Computed values

1. the gas-phase dissociation TiHF3⁺ (rearranged) → TiHF2⁺ + F: ωB97M-V//ωB97X-D3(BJ) (remark: not checked against measurements) D(0 K) 5.50 eV